Computed values

With RPBE//rev-vdW-DF2, we obtain for the HCOOH* → HCO* + OH* elementary step on rhodium (111) with 1.3 acac ligands per square nanometre (1.57 nm² cell, acac: acetylacetonate) (remark: the barrier may be too high, as the path starts above the reactants' lowest state) a transition-state energy relative to the adsorbed reactant of 0.71 eV and a reverse reaction barrier with respect to separately adsorbed products of 0.54 eV.